First-principles data

the gas-phase reaction Ta(CH2SiMe3)Cl4 → TaCl4 + CH2SiMe3 by ωB97M(2)//PBE0-D3(BJ) => bond dissociation energy at 298 K (as an enthalpy) 257.3 kJ/mol
MoF on Si-terminated Mo₃Si(110) by RPBE//rev-vdW-DF2 (remark: the same calculation in rev-vdW-DF2 missed its lab check) => formation energy, ΔE_form, using solid Mo, HF gas and H₂ gas as references -0.42 eV
quartz (silica) (space group P3₂21, trigonal), B at the Si position by DFT-r2SCAN => no. of unpaired e⁻ (charge 0) 1, no. of unpaired e⁻ (charge -1) 0.0
InGaZnO₄ in the amorphous phase, O atom (bonded to 1 In, 1 Ga and 1 Zn; 2.73 Å from the defect) at interstitial H (charge -1; as a hydroxyl; nearest metals Zn at 2.3 Å, Ga at 2.3 Å, Ga at 2.5 Å, Ga at 2.6 Å and Zn at 2.9 Å) by LAK on r²SCAN geometries (remark: such values missed their lab check; a learned potential made the glass; it may ionize in a larger cell; metals trap two of the electrons, and in HSE06 such forms are almost never as stable as charge +1) => ¹⁷O quadrupole coupling constant (C_Q) -4.28 MHz